At the r²SCAN level, the (221) facet of Ti2Co3CuAl2 [#224] shows a surface energy γ of 2.62 J/m2.

According to r²SCAN, YCu3As2 [Pmmn] (no spin) has a formation energy of -0.56 eV atom⁻¹.

At the r²SCAN level, the (11-3) facet of Nd2CuAlO6 [#14] (remark: 4f levels left out) shows an ionization potential of 6.20 eV.

According to r²SCAN, Er4Mn3Rh13B4 [#38] (remark: 4f moments left out) has a largest local moment of 3.65 μ_B, a volume magnetization μ_0M of 0.00 T, a magnitude of the spin polarization at the Fermi level of 0.00 % and a magnetic energy difference ΔE = E_other − E_FM (lowest-energy other order) of -90 meV per magnetic atom.

According to r²SCAN+U, HfWO4 [Pmc21] (remark: the magnetic order is undecided) has a largest local moment of 0.96 μ_B, a volume magnetization μ_0M of 0.29 T and a magnetic energy difference ΔE = E_other − E_FM (lowest-energy other order) of 0.0 meV per magnetic atom.

According to r²SCAN, PdPt7 [#225] (remark: the magnetic order is undecided) has a largest local moment of 0.23 μ_B, a volume magnetization μ_0M of 0.15 T and a magnetic energy difference ΔE = E_other − E_FM (lowest-energy other order) of 0.0 meV per magnetic atom.

According to r²SCAN, LaCu3O6 [#14] has a V/N of 12.1 Å³/atom.

According to r²SCAN+rVV10, CdAl3Sb5 [#5] has a net spin moment of 0.00 μB per atom.

At the HSE06 level, ScBe4C2N [#166] shows a theoretical band gap of 0.22 eV.

At the r²SCAN level, Y11Ti9N20 [#143] (NM calculation) shows a V/N of 12.8 Å³/atom.

At the r²SCAN+U level, Ca3MnAsF5 [#186] shows a G-modulus of 33 GPa and a Young's modulus of 86 GPa.

According to r²SCAN, spinel CoRh2S4 has a net spin moment of 0.00 μB per atom.

At the r²SCAN level, Ir2Si3 [#29] shows a formation energy of -0.50 eV atom⁻¹.

At the r²SCAN+U level, Ru2VO5 [#14] shows a ρ_calc of 6.76 g cm⁻³, an energy above the convex hull of competing phases of 54 meV atom⁻¹ and a total DOS at the Fermi energy of 0.23 per eV per atom.

At the r²SCAN level, FePtTe3 [#7] shows a formation energy of -0.20 eV atom⁻¹.

According to r²SCAN, Ti6CuGa [#187] has a net spin moment of 0.00 μB per atom.

According to r²SCAN+rVV10, the (010) facet of AlPS4 [#23] has a surface energy γ of 0.13 J/m2.

According to r²SCAN, Na4Mg4Pb3 [#12] has a G-modulus of 16 GPa and a Young's modulus of 40 GPa.

At the G0W0 with spin-orbit coupling level, ZrSe2S [#62] shows a theoretical band gap of 1.55 eV.

According to r²SCAN, Ta7Si [#11] has a theoretical band gap of 0.00 eV.

According to r²SCAN, ZrMoO4 [#109] has a net spin moment of 0.33 μB per atom.

At the PBEsol level, MgZnGaNbO6 [#146] shows a net spin moment of 0.00 μB per atom.

According to r²SCAN, ScNb2Se [#129] has a G-modulus of 35.3 GPa and a Young's modulus of 88 GPa.

According to r²SCAN+U, Cu2VO3 [#12] has a V/N of 11.1 Å³/atom.

According to r²SCAN+rVV10, the (10-1) facet of K3BSe3 [#11] has a surface energy γ of 0.31 J/m2.

At the r²SCAN+rVV10 level, ZrSbAs [#58] shows a formation energy of -0.85 eV atom⁻¹.

At the r²SCAN level, the (101) surface of Mn2FeS3 [I4/mmm] (remark: may be polar) shows a surface energy γ of 0.77 J/m2.

According to r²SCAN, cubic CaTiO3 [#221] has a ρ_calc of 3.95 g cm⁻³, an energy above the convex hull of competing phases of 66 meV atom⁻¹ and a cohesive energy of the solid of 6.43 eV atom⁻¹. In the lab, CaTiO3 (perovskite, Pnma) shows a density of 4 g/cm³ (specific gravity).

According to r²SCAN, KIn3 [#119] has a theoretical min. direct gap of 0.26 eV.

At the r²SCAN+rVV10 level, CoGeS4 [#10] shows a V/N of 17.2 Å³/atom.

At the r²SCAN level, Zn4HfN4 [C2/m] shows a formation energy of -0.46 eV atom⁻¹.

At the PBEsol+DMFT at 600 K, paramagnetic level, KSrNbMoO6 [#70] (double counting: following, bands: pbesol, kelvin: 600) shows a gap in the paramagnetic DMFT spectral function of 0.0 eV, a DMFT mass renormalization of 1.90, a coefficient of the T-linear electronic heat capacity per formula unit in DMFT of 26.3 mJ/(mol K²), a largest persistent on-site moment along one axis in the paramagnetic DMFT solution of 0.78 μ_B and a maximum instantaneous local moment along a single axis (DMFT) of 1.81 μ_B.